First-principles data

Within DFT-HSE06, Cu2Ba3P4 (C2/m, no. 12) is found to have an energy of formation of -0.82 eV/atom.

ordered Cd0.5Hg0.5Se0.25Te0.75 (R-3m, no. 166) was studied in DFT-r2SCAN, where its energy of formation equals -0.22 eV/atom.

Within SevenNet-0 (machine-learned potential), Ti2Cr3 (I4/mmm) is found to have an energy of formation of -0.09 eV/atom.

ordered Sb1.5P3As0.5Ga2 (R3m, no. 160) was studied in DFT-PBEsol, where its energy of formation equals 0.00 eV/atom.

Within MACE-MPA-0 (machine-learned potential), Sc6Ga2N (Fm-3m) is found to have an energy of formation of -0.78 eV/atom.

Within vdW-DF-cx, CdZn2Y2 (P4/mbm, no. 127) (remark: doubtful: it includes the strain energy of another functional's geometry) is found to have an energy of formation of -0.44 eV/atom.

Mn2YB6 (Immm, no. 71) was studied in LAK (remark: doubtful: it includes the strain energy of another functional's geometry), where its energy of formation equals -0.41 eV/atom.

NiRu2Si2 (I4mm, no. 107) was studied in DFT-r2SCAN, where its energy of formation equals -0.45 eV/atom.

Within DFT-HSE06, CuZn2Y2 (C2/m, no. 12) is found to have an energy of formation of -0.33 eV/atom.

NiCo2HfSi5 (P3m1, no. 156) was studied in OFR2 (remark: doubtful: it includes the strain energy of another functional's geometry), where its energy of formation equals -0.48 eV/atom.

ordered Sr0.5Ca0.5CrO4 (I-4m2, no. 119) was studied in DFT-HSE06, where its energy of formation equals -2.20 eV/atom.

Within MACE-MPA-0 (machine-learned potential), NiMo2As (P21/m, no. 11) is found to have an energy of formation of -0.06 eV/atom.

AlCo2RuC (P4/mmm, no. 123) was studied in DFT-PBEsol, where its energy of formation equals -0.25 eV/atom.

GaCoB2O6 (R-3, no. 148) (ferromagnetic) was studied in RPA@r²SCAN (remark: doubtful: it includes the strain energy of another functional's geometry), where its energy of formation equals -2.09 eV/atom.

Within r²SCAN+SOC, Li2HgBr4 (Ama2) is found to have an energy of formation of -1.31 eV/atom.

SnMgAg2Se2Te2 (C2, no. 5) was studied in DFT-PBEsol, where its energy of formation equals -0.34 eV/atom.

Co2Rh3Ru (P3m1, no. 156) was studied in DFT-PBEsol, where its energy of formation equals 0.09 eV/atom.

C42H24N16Se2 (P-1, no. 2) was studied in optB86b-vdW (remark: doubtful: it includes the strain energy of another functional's geometry), where its energy of formation equals 0.16 eV/atom.

Within DFT-HSE06, NiSc5Mg4 (P4/mmm, no. 123) is found to have an energy of formation of -0.13 eV/atom.

Within PET-MAD-S 1.6 (machine-learned potential), Sr4N2FI (R-3m) is found to have an energy of formation of -1.73 eV/atom.

Within MACE-MPA-0 (machine-learned potential), Rb3SbTe4 (I-43m, no. 217) is found to have an energy of formation of -0.71 eV/atom.

Within PET-OMat-S (machine-learned potential), In8CoSc2 (P4/mmm, no. 123) is found to have an energy of formation of -0.23 eV/atom.

Within DFT-r2SCAN, AlCoFe (I4mm, no. 107) (remark: doubtful) is found to have an energy of formation of -0.28 eV/atom.

Co2AuCuSn4 (P-3m1) was studied in DFT-r2SCAN, where its energy of formation equals 0.02 eV/atom.

CdHg4SeTe4 (Imm2) was studied in PET-OMAD-S (machine-learned potential), where its energy of formation equals -0.19 eV/atom.

GaFe2La (P63/mmc, no. 194) was studied in LAK (remark: doubtful: it includes the strain energy of another functional's geometry), where its energy of formation equals -0.03 eV/atom.

CuCoIrTi (F-43m, no. 216) was studied in DFT-PBEsol, where its energy of formation equals -0.30 eV/atom.

Within LAK, NbHf2S3Te3 (P3m1, no. 156) (remark: doubtful: it includes the strain energy of another functional's geometry) is found to have an energy of formation of -1.10 eV/atom.

Within DFT-HSE06, Al2NiTi (P4/mmm, no. 123) (remark: doubtful: it includes the strain energy of another functional's geometry) is found to have an energy of formation of -0.62 eV/atom.

RhCdSi2 (P4/nmm, no. 129) was studied in DFT-r2SCAN, where its energy of formation equals -0.23 eV/atom.

Rh5IrCe2B2 (I4/mmm, no. 139) was studied in optPBE-vdW (remark: doubtful: it includes the strain energy of another functional's geometry), where its energy of formation equals -0.71 eV/atom.

NbBiSr2O6 (C2/m, no. 12) was studied in DFT-r2SCAN (remark: doubtful: it includes the strain energy of another functional's geometry), where its energy of formation equals -2.72 eV/atom.